First-principles data

At the HSE06 level, C on O's site next to Si on Al's site in alpha-Al2O3 in R-3c (charge 0, spin 1/2, about C1 symmetry, nucleus: O with 4 Al at 1.86 to 1.97 Å, 2.73 Å from the atom with the most spin) shows a ¹⁷O isotropic hyperfine coupling constant of -28.1 MHz, a ¹⁷O anisotropic HFCC A_aniso (A∥ = A_iso + 2A_aniso) of -5.84 MHz, a ¹⁷O quadrupole coupling constant of 2.36 MHz, a quadrupolar asymmetry parameter ηQ of 0.49, a Voronoi spin population of the atom of 0.040 electrons and a l = 0 projected spin population in the atom's PAW sphere of 0.003 electrons. According to PBEsol on HSE06 geometries, the Al-Ga pair (Al_Ti–Ga_Ti) in rutile (titania) (charge -1, spin 1/2, about C1 symmetry, nucleus: O with 3 Ti at 1.94 to 1.98 Å, 2.73 Å from the atom with the most spin, mean of 2 alike) (remark: this charge is never the stable one) has a ¹⁷O isotropic hyperfine coupling constant of -2.17 MHz, a ¹⁷O anisotropic HFCC A_aniso (A∥ = A_iso + 2A_aniso) of -5.32 MHz, a ¹⁷O quadrupole coupling constant of 1.18 MHz and a Voronoi spin population of the atom of 0.032 electrons. According to PBEsol on HSE06 geometries, the Fe-Zr pair (Fe_Ga–Zr_Ga) in β-gallia (charge +1, spin 5/2, on the Ga site with 6 O at a mean 2.00 Å and the Ga site with 6 O at a mean 2.00 Å, about C1 symmetry, nucleus: O with 1 Ga at 1.85 Å, 1 Fe at 2.01 Å and 1 Zr at 2.01 Å, 2.01 Å from the atom with the most spin) has a ¹⁷O isotropic hyperfine coupling constant of -12.1 MHz, a ¹⁷O anisotropic HFCC A_aniso (A∥ = A_iso + 2A_aniso) of -1.83 MHz, a ¹⁷O quadrupole coupling constant of -3.68 MHz and a Voronoi spin population of the atom of 0.129 electrons. At the r2SCAN on HSE06 geometries level, Hf-site Ag (Ag_Hf) in monoclinic hafnium dioxide (charge +2, spin 1/2, about C1 symmetry, nucleus: O with 1 Ag at 2.02 Å and 2 Hf at 2.16 to 2.22 Å, 2.63 Å from the atom with the most spin) (remark: in a test radical the isotropic part was over 25% off the all-electron value) shows a ¹⁷O isotropic hyperfine coupling constant of -9.63 MHz and a ¹⁷O anisotropic HFCC A_aniso (A∥ = A_iso + 2A_aniso) of -8.64 MHz. According to DD-PBE0 on HSE06 geometries, Ir on Zr's site in monoclinic ZrO2 in P21/c (charge +1, spin 1, about C1 symmetry, nucleus: O with 1 Ir at 1.98 Å and 2 Zr at 2.20 to 2.22 Å, 1.98 Å from the atom with the most spin) (remark: the ground state is unsure) has a ¹⁷O isotropic hyperfine coupling constant of -4.63 MHz, a ¹⁷O anisotropic HFCC A_aniso (A∥ = A_iso + 2A_aniso) of -9.53 MHz, a ¹⁷O quadrupole coupling constant of -6.57 MHz and a Voronoi spin population of the atom of 0.108 electrons. According to HSE06, the C-Mg pair (C_O–Mg_Hf) in hafnium zirconate in Pc (polar orthorhombic phase, Hf and Zr in alternate (001) planes, charge +1, spin 1/2, on the O site with 2 Hf and 1 Zr at a mean 2.11 Å, about C1 symmetry, nucleus: O with 1 C at 1.41 Å, 2 Zr at 2.17 to 2.34 Å and 1 Mg at 2.31 Å, 1.41 Å from the atom with the most spin) (remark: this charge is never the stable one) has a ¹⁷O isotropic hyperfine coupling constant of -11.7 MHz, a ¹⁷O anisotropic HFCC A_aniso (A∥ = A_iso + 2A_aniso) of -13.9 MHz, a ¹⁷O quadrupole coupling constant of -7.64 MHz, a quadrupolar asymmetry parameter ηQ of 0.54, a Voronoi spin population of the atom of 0.080 electrons and a l = 0 projected spin population in the atom's PAW sphere of 0.002 electrons. According to r2SCAN on HSE06 geometries, the Si-Si pair (Si_Hf–Si_Hf) in zircon-type hafnium orthosilicate (charge -1, spin 1/2, about C1 symmetry, nucleus: O with 2 Si at 1.64 to 2.07 Å and 1 Hf at 2.18 Å, 2.07 Å from the atom with the most spin) (remark: this charge is never the stable one; in a test radical the isotropic part was over 25% off the all-electron value) has a ¹⁷O isotropic hyperfine coupling constant of -56.7 MHz and a ¹⁷O anisotropic HFCC A_aniso (A∥ = A_iso + 2A_aniso) of -10.6 MHz. At the HSE06 level, the N-vacancy pair (N_O–V_O) in hexagonal lanthanum(III) oxide in P-3m1 (charge 0, spin 1/2, on the O site with 6 La at a mean 2.73 Å and the O site with 4 La at a mean 2.39 Å, about Cs symmetry, nucleus: O with 4 La at 2.30 to 2.45 Å, 2.3 Å from the atom with the most spin) shows a ¹⁷O isotropic hyperfine coupling constant of -4.70 MHz, a ¹⁷O anisotropic HFCC A_aniso (A∥ = A_iso + 2A_aniso) of -0.71 MHz, a ¹⁷O quadrupole coupling constant of -0.41 MHz, a quadrupolar asymmetry parameter ηQ of 0.11, a Voronoi spin population of the atom of 0.005 electrons and a l = 0 projected spin population in the atom's PAW sphere of 0.001 electrons. At the DD-PBE0 on HSE06 geometries level, Ge-site vanadium in tetragonal germanium oxide (charge 0, spin 1/2, about D2h symmetry, nucleus: O with 3 Ge at 1.88 to 1.91 Å, 3.34 Å from the atom with the most spin, mean of 4 alike) shows a ¹⁷O isotropic hyperfine coupling constant of -0.52 MHz, a ¹⁷O anisotropic HFCC A_aniso (A∥ = A_iso + 2A_aniso) of -0.27 MHz, a ¹⁷O quadrupole coupling constant of 8.00 MHz and a Voronoi spin population of the atom of 0.001 electrons. At the DD-PBE0 on HSE06 geometries level, the F-F pair (F_O–F_O) in cubic yttrium(III) oxide (charge +1, spin 1/2, about C1 symmetry, nucleus: O with 4 Y at 2.19 to 2.33 Å, 2.19 Å from the atom with the most spin) (remark: this charge is never the stable one) shows a ¹⁷O isotropic hyperfine coupling constant of -14.2 MHz, a ¹⁷O anisotropic HFCC A_aniso (A∥ = A_iso + 2A_aniso) of -2.29 MHz, a ¹⁷O quadrupole coupling constant of -0.86 MHz and a Voronoi spin population of the atom of 0.049 electrons. According to r2SCAN on HSE06 geometries, the N-N pair (N_O–N_O) in B1 magnesia (charge +2, spin 1, about D2h symmetry, nucleus: O with 6 Mg at 2.09 to 2.17 Å, 2.72 Å from the atom with the most spin, mean of 4 alike) (remark: in a test radical the isotropic part was over 25% off the all-electron value) has a ¹⁷O isotropic hyperfine coupling constant of 0.74 MHz and a ¹⁷O anisotropic HFCC A_aniso (A∥ = A_iso + 2A_aniso) of -1.56 MHz.